compound; space group; case; functional; remark; result
α-cristobalite SiO2(101) terminated by 4.9 non-geminal single silanol groups per nm²; -; "reaction O-Cu(dmap)* + H2 → O-CuH* + Hdmap (co-reactant's ligand exchange; following O-H* + Cu(dmap)2 → O-Cu(dmap)* + Hdmap; the grafted Cu is bonded to one O and one OH of the surface; dmap = 1-dimethylamino-2-propoxo), 1.63 nm² cell"; ωB97M-V//r2SCAN+rVV10; "not checked against measurements; the reference surface relaxed to a lower form"; "adsorption energy before reaction (negative if bound) -0.06 eV; reaction energy (from the separated reactants to the separated products) 1.90 eV; reaction energy (from the separated reactants to the adsorbed products, before desorption) 0.36 eV; desorption energy of the gaseous product 1.54 eV"
the reaction Al(N(CH3)2)3* + Ni(tmeda)Cl2* → Al(N(CH3)2)3Cl* + Ni(tmeda)Cl* on Al-terminated NiAl(100); -; tmeda: tetramethylethylenediamine; RPBE//rev-vdW-DF2; a much lower path may exist; activation barrier from the separately adsorbed reactants 2.12 eV
hexagonal La2O3; No. 164; Cr replacing La (Cr_La), charge -1, spin 2, about C1 symmetry, nucleus: O with 3 La at 2.27 to 2.34 Å, 3.29 Å from the atom with the most spin; HSE; -; "principal ¹⁷O hyperfine value (smallest in size) -1.04 MHz; principal ¹⁷O hyperfine value (middle in size) -1.04 MHz; principal ¹⁷O hyperfine value (largest in size) -2.50 MHz; core-polarization part of the isotropic ¹⁷O hyperfine coupling 0.20 MHz"
amorphous In-Ga-O with In:Ga = 1:2; -; O atom (bonded to 1 In and 2 Ga at 1.86 to 2.09 Å) (the higher in coupling of 2 such), defect-free, quenched sample 8; LAK on r2SCAN geometries; "such values missed their lab check; a learned potential made the glass"; quadrupole coupling C_Q of ¹⁷O 4.45 MHz
β-Si3N4(0001) covered with NH2 (6.0 nm⁻²) and NH (6.0 nm⁻²); -; band of the symmetric B-H stretch of BH2 bonded to B and N (2 modes per cell) at the reacting site after the step N-H* + B2H6 → N-B2H5* + H2, 1.5 nm² cell; GGA-PBEsol; the product may have lower forms; mean length of the stretching bonds 1.210 Å
Ge-I; -; substitutional Pt impurity (Pt_Ge), at the measured lattice, charge +1, spin 1/2, about C3v symmetry, nucleus: Ge with 4 Ge at 2.44 to 2.46 Å, 4.05 Å from the atom with the most spin, mean of 3 alike; HSE; "sensitive to the k-mesh; rough, as it's sensitive to the k-mesh; the isotropic part lacks core polarization"; "isotropic ⁷³Ge hyperfine coupling a -19.8 MHz; axial ⁷³Ge hyperfine coupling b (A∥ = a + 2b) -1.98 MHz"
rearranged form of bare monoclinic HfO2(001), then modified (O replaced by S: 0.9 per nm²); -; recoil ejection of Hf from the surface, kick along the outward normal to the Hf atom, which has 5 Hf-O and 1 Hf-S bonds to the surface and lies 0.88 Å below the highest atom, 1.06 nm² cell at 0 K, one trajectory after a recoil of 15.38 eV, the departing fragment being the kicked atoms with any ligands that hung on them, less any that have broken away; r2SCAN molecular dynamics; may be off, as the trajectory didn't conserve energy well; "rise of the departing fragment (at 131.11 fs) 3.52 Å; rise of the departing fragment (at 172.74 fs) 4.02 Å; rise of the departing fragment (at 219.7 fs) 4.51 Å; rise of the departing fragment (at 269.36 fs) 5.02 Å"
Si(110), with one H on each top Si atom, then modified (added HCl: 0.8 per nm²); -; recoil ejection of Cl from the surface, kick along the outward normal to the Cl atom, which has 1 Cl-Si bond to the surface and lies 0.85 Å below the highest atom, 1.25 nm² cell at 0 K, one trajectory after a recoil of 5.128 eV; r2SCAN molecular dynamics; -; "gain in potential energy (at 10.04 fs) 0.75 eV; gain in potential energy (at 21.86 fs) 1.80 eV; gain in potential energy (at 35.03 fs) 2.65 eV; gain in potential energy (at 50.43 fs) 3.39 eV; gain in potential energy (at 72.43 fs) 3.95 eV; gain in potential energy (at 96.63 fs) 4.13 eV"